crystal & system & method & lowest unoccupied eigenvalue of the reacted slab, referenced to the vacuum level, with no gas-phase products present [eV] \\
\hline
α-quartz SiO2(10-10) with 7.6 × 10¹⁴ vicinal silanols cm⁻² & etch step (*O)SiF3 + H2O(g) → *OH + SiF3(OH)(g) (H2O breaking the last Si-O back bond; once the site has reacted with 2 HF), 1.31 nm² cell & HSE06-D3(BJ)//r2SCAN+rVV10 & -2.06 \\